formula, space group, method, remark, formation energy from the elements [eV per atom], measured
WGeSi, I4mm, DFT-LDA, doubtful: it includes the strain energy of another functional's geometry, -0.20, -
2H-WTe2, P63/mmc, PET-OMat-S (machine-learned potential), doubtful: it includes the strain energy of another functional's geometry, -0.07, "WTe2 (Pmn21): formation enthalpy -38 kJ/mol (single crystal, 298.15 K, fluorine combustion calorimetry)"
MgZnBiSbN4, I-4m2, MACE-MPA-0 (machine-learned potential), -, 0.26, -
TiTaNb4N6, P3m1, DFT (PBE), -, -1.21, -